Computed values

We ran HSE06 on r2SCAN geometries on a Zn atom (bonded to 4 O; 2.08 Å from the defect) at an O vacancy with one H 3.5 Å away (charge -1; as H on metal; the missing O was bonded to 1 In and 3 Zn; the metals nearest to the vacant site are Zn at 1.5 Å, Zn at 2.0 Å, Zn at 2.1 Å, In at 2.1 Å and In at 3.5 Å) in amorphous oxide of In and Zn in the atomic ratio 1:3 (remark: such values missed their lab check; a learned potential made the glass; it may ionize in a larger cell; metals trap two of the electrons, and in HSE06 such forms are almost never as stable as charge +1; the sign means little, as η is near 1) and found that its C_Q(⁶⁷Zn) is -30.9 MHz.

We ran r2SCAN on a Zn atom (bonded to 5 O; 3.86 Å from the defect) at an O vacancy holding one H (charge +1; as H on metal; the missing O was bonded to 4 Zn; nearest metals Zn at 1.9 Å, Zn at 2.0 Å, Zn at 2.1 Å, Zn at 2.1 Å and Zn at 3.5 Å) in amorphous oxide of In and Zn in the atomic ratio 1:5 (remark: such values missed their lab check; a learned potential made the glass) and found that its C_Q(⁶⁷Zn) is 10.3 MHz and its asymmetry parameter of the nuclear quadrupole interaction is 0.72.

We ran HSE06 on r2SCAN geometries on a Zn atom (bonded to 4 O at 1.90 to 2.02 Å) in amorphous oxide of Ga and Zn in the atomic ratio 1:5 (quenched structure 6, no defects) (remark: such values missed their lab check; a learned potential made the glass) and found that its C_Q(⁶⁷Zn) is 18.2 MHz.

When a Zn atom (bonded to 4 O; 2.61 Å from the defect) at an O vacancy (charge 0; the missing O was bonded to 2 In and 1 Zn; nearest metals In at 1.9 Å, Zn at 2.3 Å, Zn at 2.6 Å, In at 2.7 Å and Zn at 3.2 Å) in amorphous In-Ga-Zn oxide (In:Ga:Zn = 2:1:2) is calculated with HSE06 on r2SCAN geometries (remark: such values missed their lab check; a learned potential made the glass; it may ionize in a larger cell; the sign means little, as η is near 1), the C_Q(⁶⁷Zn) is -19.2 MHz.

We ran HSE06 on r2SCAN geometries on a Zn atom (bonded to 5 O at 1.95 to 2.30 Å) in amorphous Ga-Zn oxide (Ga:Zn = 1:1) (defect-free, quenched sample 4) (remark: such values missed their lab check; a learned potential made the glass) and found that its C_Q(⁶⁷Zn) is 32.0 MHz.

We ran r2SCAN on a Zn atom (bonded to 4 O at 1.85 to 2.02 Å) in amorphous In-Ga-Zn-O (In:Ga:Zn = 2:3:1) (quenched structure 7, no defects) (remark: such values missed their lab check; a learned potential made the glass) and found that its C_Q(⁶⁷Zn) is -18.5 MHz and its asymmetry parameter of the nuclear quadrupole interaction is 0.62.

When a Zn atom (bonded to 4 O; 2.98 Å from the defect) at interstitial H (charge -1; as a hydroxyl; nearest metals Ga at 2.4 Å, Zn at 2.5 Å, Ga at 2.8 Å, In at 2.8 Å and Zn at 3.0 Å) in amorphous In-Ga-Zn-O (In:Ga:Zn = 1:4:1) is calculated with HSE06 on r2SCAN geometries (remark: such values missed their lab check; a learned potential made the glass; metals trap two of the electrons, and in HSE06 such forms are almost never as stable as charge +1), the C_Q(⁶⁷Zn) is -30.9 MHz.

When a Zn atom (bonded to 4 O; to 5 O without the defect; 2.28 Å from the defect) at an O vacancy (charge +2; the missing O was bonded to 1 In, 1 Ga and 2 Zn; nearest metals Zn at 2.1 Å, Zn at 2.3 Å, Ga at 2.3 Å, In at 2.6 Å and Ga at 2.9 Å) in amorphous In-Ga-Zn-O (In:Ga:Zn = 1:1:4) is calculated with HSE06 on r2SCAN geometries (remark: such values missed their lab check; a learned potential made the glass), the C_Q(⁶⁷Zn) is 15.8 MHz.

We ran HSE06 on r2SCAN geometries on a Zn atom (bonded to 4 O; 3.38 Å from the defect) at an O vacancy holding two H (charge +2; as one H on metal and a hydroxyl; the missing O was bonded to 1 Ga and 3 Zn; nearest metals Ga at 1.7 Å, Zn at 2.1 Å, Zn at 2.3 Å, Zn at 2.9 Å and Ga at 3.4 Å) in amorphous oxide of Ga and Zn in the atomic ratio 1:2 (remark: such values missed their lab check; a learned potential made the glass) and found that its C_Q(⁶⁷Zn) is 21.2 MHz.

We ran r2SCAN on a Zn atom (neighbours O at 1.91, 1.99 and 2.00 Å; H at 1.62 Å; nearest metal In at 3.01 Å; 1.62 Å from the defect) at an O vacancy with one H 3.9 Å away (charge -1; as H on metal; the missing O was bonded to 2 In and 1 Zn; the metals nearest to the vacant site are Ga at 1.1 Å, Zn at 1.8 Å, Zn at 2.0 Å, In at 3.3 Å and Zn at 3.4 Å) in amorphous In-Ga-Zn-O (In:Ga:Zn = 3:1:1) (remark: such values missed their lab check; a learned potential made the glass; it may ionize in a larger cell; metals trap two of the electrons, and in HSE06 such forms are almost never as stable as charge +1) and found that its C_Q(⁶⁷Zn) is 15.6 MHz and its asymmetry parameter of the nuclear quadrupole interaction is 0.47.

When a Zn atom (bonded to 4 O at 1.92 to 2.01 Å) in amorphous oxide of Ga and Zn in the atomic ratio 2:1 (quenched structure 8, no defects) is calculated with r2SCAN (remark: such values missed their lab check; a learned potential made the glass), the C_Q(⁶⁷Zn) is 20.3 MHz and the asymmetry parameter of the nuclear quadrupole interaction is 0.22.

When a Zn atom (bonded to 4 O; 3.72 Å from the defect) at an O vacancy holding two H (charge +2; as one H on metal and a hydroxyl; the missing O was bonded to 2 In and 2 Zn; nearest metals In at 2.1 Å, In at 2.2 Å, Zn at 2.6 Å, Zn at 3.1 Å and Zn at 3.2 Å) in amorphous In-Ga-Zn-O (In:Ga:Zn = 2:1:3) is calculated with HSE06 on r2SCAN geometries (remark: such values missed their lab check; a learned potential made the glass), the C_Q(⁶⁷Zn) is -15.8 MHz.

We ran LAK on r2SCAN geometries on a Zn atom (bonded to 4 O; 2.94 Å from the defect) at an O vacancy with one H 2.9 Å away (charge -1; as H on metal; the missing O was bonded to 4 Zn; the metals nearest to the vacant site are Zn at 1.5 Å, Zn at 1.6 Å, Zn at 1.8 Å, Zn at 2.3 Å and Zn at 3.2 Å) in amorphous oxide of In and Zn in the atomic ratio 1:2 (remark: such values missed their lab check; a learned potential made the glass; it may ionize in a larger cell; metals trap two of the electrons, and in HSE06 such forms are almost never as stable as charge +1) and found that its C_Q(⁶⁷Zn) is 35.3 MHz.

When a Zn atom (bonded to 5 O; 3.78 Å from the defect) at an O vacancy holding one H (charge +1; as H on metal; the missing O was bonded to 1 In and 2 Ga; nearest metals Ga at 1.9 Å, In at 2.1 Å, Ga at 2.4 Å, Zn at 2.8 Å and In at 3.6 Å) in amorphous In-Ga-Zn-O (In:Ga:Zn = 1:2:1) is calculated with LAK on r2SCAN geometries (remark: such values missed their lab check; a learned potential made the glass; the sign means little, as η is near 1), the C_Q(⁶⁷Zn) is -10.4 MHz.

When a Zn atom (bonded to 5 O; 3.97 Å from the defect) at interstitial H (charge +1; as a hydroxyl; nearest metals Zn at 2.3 Å, Zn at 2.3 Å, In at 2.5 Å, In at 2.6 Å and In at 2.7 Å) in amorphous oxide of In and Zn in the atomic ratio 5:1 is calculated with LAK on r2SCAN geometries (remark: such values missed their lab check; a learned potential made the glass), the C_Q(⁶⁷Zn) is -20.9 MHz.

We ran HSE06 on r2SCAN geometries on a Zn atom (bonded to 3 O; to 4 O without the defect; 3.25 Å from the defect) at interstitial H (charge -1; as a hydroxyl; nearest metals In at 2.2 Å, In at 2.5 Å, Zn at 2.5 Å, In at 2.9 Å and Zn at 3.2 Å) in amorphous oxide of In and Zn in the atomic ratio 2:1 (remark: such values missed their lab check; a learned potential made the glass; it may ionize in a larger cell; metals trap two of the electrons, and in HSE06 such forms are almost never as stable as charge +1) and found that its C_Q(⁶⁷Zn) is 49.5 MHz.